[r2SCAN+rVV10] amorphous La2Si2O7, reaction La-O + HF → La-F + H-O of one molecule with one La-O bond, at one 2.45 Å bond picked as typical, with the attacked La bonded to 7 O, and the leaving O to 1 Si and 2 La at angles of 97° and 145° to the bond, in the product (remark: a learned potential made the glass; other bonds change too; the molecule falls apart with no barrier): separation between the La under attack and the departing O = 3.79 Å, separation between the La under attack and the incoming molecule's F = 2.39 Å, internuclear distance r from the transferred H to the F of the attacking molecule = 2.17 Å, d(O_leaving–H_transferred) = 1.00 Å